According to HSE, CsBaBiPoO6 (F-43m) has a density of 8.01 g/cm³.

At the HSE level, Na3CoH6 (Fm-3m) shows a calculated band gap of 4.43 eV.

According to r²SCAN+rVV10, P<sub>8</sub>Cl (C2/m) has a density of 2.53 g/cm³.

At the r²SCAN level, Pr<sub>3</sub>Au<sub>5</sub>In (P6<sub>3</sub>/mcm) shows a volume of 24.0 Å³ per atom.

According to r²SCAN+rVV10, RbTlS (F-43m) has a density of 5.09 g/cm³ and a cohesive energy of 2.81 eV/atom.

According to r²SCAN, Ag<sub>3</sub>Hg<sub>2</sub> (R-3m) (spin-unpolarized) has a formation energy of 0.05 eV per atom.

According to GGA-PBEsol, Rb2Lu3AuO6 (R-3m) has a rise of pressure for each kelvin at fixed volume and 300 K by PBEsol of 3.11 MPa/K.

At the r²SCAN level, CuFeS<sub>2</sub> (copper iron sulfide) (I-42d) shows a density of 4.23 g/cm³ and a cohesive energy of 4.16 eV/atom. In the lab, it shows a density of 4.2 g/cm³ (chalcopyrite, approximate).

According to r²SCAN+U, Ba<sub>4</sub>FeO<sub>5</sub> (Cmcm) has a largest atomic moment of 3.37 μB, a magnetisation of 0.00 T and a lead of parallel spins over the best other order of -64 meV per magnetic atom.

At the r²SCAN+U level, ZnCoF<sub>6</sub> (R-3) shows a density of 4.40 g/cm³.

At the r²SCAN level, LuPtSi (P-62m) shows a formation energy of -1.18 eV per atom.

At the GGA-PBE level, Y2O2(TeO3) (P-1) shows a formation energy of -2.65 eV per atom.

According to r²SCAN, Cu<sub>2</sub>Te (copper(I) telluride) (P-3m1) has a density of 7.19 g/cm³, a cohesive energy of 3.40 eV/atom and a states at Fermi level of 0.129 per eV per atom. Measurements on Cu2Te (phase not stated) find a density of 7.27 g/cm³ and a cohesive energy of 3.18 eV per atom (heats of formation).

According to r²SCAN, LaCoOs<sub>3</sub>B<sub>4</sub> (P-1) has a density of 12.09 g/cm³, an energy above competing phases of 3 meV/atom, a cohesive energy of 6.84 eV/atom and a states at Fermi level of 0.14 per eV per atom.

According to r²SCAN, Hg<sub>3</sub>Ga<sub>6</sub>S<sub>11</sub> (P1) has a formation energy of -0.63 eV per atom.

According to r²SCAN, Rh<sub>2</sub>O<sub>3</sub> (rhodium(III) oxide) (C2/m) has an electronic permittivity of 10.13, a lowest optical vibration at Γ of 143 cm⁻¹ and a highest vibration at Γ, with the longitudinal shift of 608 cm⁻¹.

At the rev-vdW-DF2 level, Se<sub>8</sub>IBr (P1) shows a volume of 30.1 Å³ per atom.

At the GGA-PBE level, Ag<sub>2</sub>F<sub>9</sub> (P2/m) shows a density of 3.34 g/cm³, an energy above competing phases of 57 meV/atom, a cohesive energy of 2.10 eV/atom and a states at Fermi level of 0.88 per eV per atom.

According to HSE, Cs<sub>2</sub>PtI<sub>4</sub> (P4/mmm) has a calculated least direct gap of 2.60 eV.

According to r²SCAN, NiMoF6 (Fm-3m) has a net magnetic moment of 0.50 μB per atom.

According to GGA-PBE, Be<sub>2</sub>NiN<sub>2</sub> (P-3m1) has a shear modulus of 113 GPa and a Young's modulus of 288 GPa.

According to r²SCAN, ThZrPt<sub>2</sub>Sn<sub>2</sub> (R3m) has a formation energy of -1.14 eV per atom.

According to r²SCAN+U, V2(PO4)2F3 (I4mm) has a volume of 14.3 Å³ per atom.

At the r²SCAN+rVV10 level, BaSrFe<sub>2</sub>O<sub>5</sub> (I222) shows a density of 5.46 g/cm³ and a cohesive energy of 5.48 eV/atom.